DFT results

OFR2 gives Cu2CdSiS4 (No. 31) a calculated energy gap of 1.18 eV. Measurements on it find a band gap of 2.45 eV (orthorhombic).